Calculated properties

Ag2Ga2TeSe3 (C2), (001) surface by r2SCAN => surface energy per unit area 0.32 J/m²
Zr$_2$AsTe$_2$(0001) surface (R-3m) by r2SCAN+D4 => surface energy per unit area 0.14 J/m²
Pd$_2$P$_2$O$_7$(0 0 1) surface (C2/c) by r2SCAN => surface energy per unit area 0.69 J/m²
Zr$_3$S(0 4 1) surface (Cmcm) by r2SCAN+rVV10 => surface energy per unit area 1.72 J/m²
zincblende BeO(1 1 0) surface by r2SCAN => surface energy per unit area 1.66 J/m²
Li$_2$Ga$_2$TeS$_3$(1 1 -1) surface (C2) by r2SCAN+rVV10 => surface energy per unit area 0.59 J/m²
CaSmGa(0001) surface (P6$_3$/mmc) by r2SCAN => surface energy per unit area 0.91 J/m²
δ′-LiAl$_3$(1 0 0) surface by r2SCAN => surface energy per unit area 1.02 J/m²